Calculated properties

| Formula | Case | Theory | Remark | Segregation energy from the same defect in bulk WSi2 (negative if bound) [eV] |
|---|---|---|---|---|
| diffusion of the interstitial H along the coincidence interface of tetragonal WSi2(110) with Ta-terminated WC-type TaN(0001) | near-coincidence 4:9 cell, rotated through 0.2°, TaN layer under 3.1% and 2.3% in-plane strain | PBEsol | the same calculation in r2SCAN missed its lab check; an idealized interface | -1.34 |